First-principles data

Calculations on Sc4Rh7Si6 (space group Im-3m) with r²SCAN yield a color coordinate L* of 77, an a* value of 2, a CIELAB yellow-blue coordinate b* of -1 and a chroma (C*ab) of 2. Calculations on ScPd8Bi2 (space group C2/m) with r²SCAN yield a color coordinate L* of 80, an a* value of 2, a CIELAB yellow-blue coordinate b* of 2 and a chroma (C*ab) of 2. Calculations on orthorhombic V₁₁Ir (space group Immm, No. 71) with r²SCAN yield a color coordinate L* of 80, an a* value of 0.00, a CIELAB yellow-blue coordinate b* of 3 and a chroma (C*ab) of 3. With r²SCAN, we obtain for hexagonal LaCdTl (space group P6₃/mmc, No. 194) a color coordinate L* of 79, an a* value of -3, a CIELAB yellow-blue coordinate b* of 9 and a chroma (C*ab) of 9.